Simulation summary

formula, system, functional, remark, infrared band strength per cell for out-of-plane polarisation [km/mol]
"hydroxylated α-cristobalite SiO2(101) (single silanols, 4.9 OH/nm²)", "band of the O-H stretch of OH bonded to Hf and Si (one mode per cell) at the reacting site after the step Hf-O-H* + SiH(NMe2)3 → Hf-O-SiH(NMe2)2* + HNMe2 (earlier: HfCl4 binds at O-H and loses Cl as HCl, then H2O replaces the grafted group's Cl with OH, releasing HCl (three times)), cell area 1.6 nm²", rev-vdW-DF2, not checked against measurements; the product may have lower forms, 6.3
"hydroxylated monoclinic HfO2(-111), with 2.3 terminal OH and 2.3 bridging OH per nm²", "band of the Hf-O stretch of O bonded to two Hf (mixed with the antisymmetric Hf-O stretch of O bonded to four Hf; one mode per cell) at the reacting site after the step O-H* + Hf(OMe)4 → O-Hf(OMe)3* + MeOH, 1.3 nm² cell", PBEsol, not checked against measurements; the product may have lower forms, 27
otherwise hydrogen-terminated Si(110) surface, "band of the symmetric C-H stretch of CH3 bonded to Si (one mode per cell) at the reacting site after the step SiH3CH3(g) → SiH2CH3* + H* (at two bonded surface atoms (bare Ge and bare Ge)), cell area 1.3 nm²", PBEsol, not checked against measurements; the product may have lower forms, 0.9